| Compound | Space group | Case | Method | Adsorption energy of H by HSE06 [eV] |
|---|---|---|---|---|
| rhombohedral Ca₂Mg₇NiTe₉ | R3m, rhombohedral | (11-20) surface | the study of adsorption in HSE06 (starting from r²SCAN+rVV10's structures) | -0.82 |